Simulation summary

[the study of adsorption in HSE06+D4 (starting from r2SCAN's structures)] HgZnSeS (R3m), (11-20) facet: HSE06-D4 E_ad of H = 0.86 eV
[r2SCAN meta-GGA] double perovskite LiLa₂TaO₆: shear modulus = 57 GPa, Young's modulus E = 145 GPa